First-principles data

## baddeleyite-type HfO2, Au_{Hf} defect, charge 0, spin 1/2, about C1 symmetry, nucleus: Hf with 7 O at 2.07 to 2.16 Å, 2.07 Å from the atom with the most spin
r2SCAN on HSE06 geometries results
remark: this charge is never the stable one; the isotropic part lacks core polarization
¹⁷⁷Hf Fermi contact hyperfine interaction: -23.6 MHz
b(¹⁷⁷Hf) in A∥ = a + 2b: 0.68 MHz